Crystal; Symmetry; Method; Bulk elastic modulus [GPa]
Al₃Sc₆Zn; P2₁/m, #11; r2SCAN; 74
AgMgPdZn; F4̄3m, #216; r2SCAN; 108
Ti2Pt2Cu2ZnAl; P-4m2; r2SCAN; 177
In₁₁S₁₆; P4̄m2, #115; r2SCAN; 53
Hf₂LaNi₉; R3̄m, #166; r2SCAN; 171
Cs₅O₆Pu; C2/m, #12; r2SCAN; 34
Ga₂NY₄; I4/mmm, #139; r2SCAN; 78
TaCrNi6; Pmm2; r2SCAN; 218
Bi₈La₄Zn₃; I4̄2m, #121; r2SCAN+rVV10; 55
ScPt3Ga3; R-3; r2SCAN; 151
Nb₃PdTa₄; P4/mmm, #123; r2SCAN; 197
C₁₀H₁₂N₄O; P2/c, #13; r2SCAN+rVV10; 13
SrPt2InSi; P4/nmm; r2SCAN; 110
C₉H₄OF₄; P1, #1; r2SCAN+rVV10; 15
BaO₁₆Ti₈; I4̄, #82; r2SCAN+U; 140
Cu₂MgMn₃O₈; P4₃32, #212; r2SCAN+U; 168
AgBO₂; Cc, #9; r2SCAN; 25
Cd2OSe; Cmc21; r2SCAN; 72
Ir₂NbZn; I4/mmm, #139; r2SCAN; 262
PbSnTe₂; R3m, #160; r2SCAN+rVV10; 29
C22H18Ag4N4O8; P-1; r2SCAN+rVV10; 36
MgO₁₂Ru₂Sr₆; C2/m, #12; r2SCAN; 124
Ca₂Ir₃PtSi₄; P4̄m2, #115; r2SCAN; 161
HfNbO4; I41md; r2SCAN; 231